With rev-vdW-DF2//r2SCAN+rVV10, we obtain for the reaction Br(g) → Br(surface) on initially bare Pt(111), after adsorbing 3.7 Br per nm² (0.80 nm² cell) (remark: r2SCAN+rVV10 missed its lab check; r2SCAN+rVV10's magnetism here may be an artefact) a cumulative average reaction energy up to this coverage, starting from zero of -2.69 eV.
With ωB97M-V/C-PCM//B3LYP-D4, we obtain for splitting of Si(CH3)(OH)2–OSiH3 (a cluster mimicking low-k organosilica) at the Si–O bond by F⁻ in water (3 additional explicit water molecules, 1 M etchant, associative mechanism) (remark: this method missed its lab check; the change with temperature is unreliable) a log10(k_Eyring/s⁻¹) per bond at 80 °C with 1 mol/L etchant of 2.2.
Calculations on the elementary step TiBr4* + AlCl3* → AlBrCl3* + TiBr3* on Al-terminated Al3Ti(110) with rev-vdW-DF2 (remark: this method missed its lab check; the program warned about an electronic state; close to its periodic image, so may depend on the cell's size) yield an activation energy Ea (reference: reactants adsorbed separately) of 0.98 eV.
Calculations on TaCl5 adsorption on Si(100)-2×1 with a single H on each atom of every dimer (intact molecule, surface coverage 0.85 nm^-2) with rev-vdW-DF2//r2SCAN+rVV10 (remark: not checked against measurements) yield an adsorbate binding energy Eb (more negative = stronger binding) of -0.71 eV.
With ωB97M-V//PBE0-D3(BJ), we obtain for gaseous VI4 a multiplicity (2S + 1) of the ground state of 2.
With HSE06 on r2SCAN geometries, we obtain for Zn-site In at the (111) ISF in ZnSe [F-43m] (net charge +1 e) (remark: not checked against measurements) a dopant segregation energy at the site closest to the fault plane, taken from the side of the polar fault with the lower dopant energy, negative values meaning segregation is favored of -0.010 eV.
With r2SCAN+rVV10//rev-vdW-DF2, we obtain for Mo((CH3)3CN)* on Si-terminated Mo3Si(110) (remark: the same calculation in rev-vdW-DF2 missed its lab check) a formation energy taking Mo(s), CH4(g), NH3(g) and H2(g) as the reference states of 2.90 eV.
Calculations on a surface O atom (bonded to 2 Al, and to Ti of the adsorbate; 1.7 Å below the adsorbate-free surface's top heavy atom) beside intact adsorbed TiI4 on a-Al2O3 functionalized with OH at 7.2 groups/nm² (adsorbed at an areal density of 0.90/nm²) with r2SCAN ΔSCF on r2SCAN+rVV10 geometries (remark: its lab check passed, but had no case like this; one small patch, and a learned potential made the glass; the surface is metastable, as it has a lower form; partly dissociated, with a bond stretched by over 18%; a bond of the surface opens) yield an O 1s core-level binding energy (CLBE, from the surface's pre-adsorption vacuum level, aligned to one measured peak) of 535.47 eV, a ΔEB(O 1s) relative to the substrate line of -0.56 eV, an O 1s CLS in the initial-state approximation, relative to the substrate peak of 0.32 eV and an O 1s core-level shift from the substrate line (final-state part only) of -0.88 eV.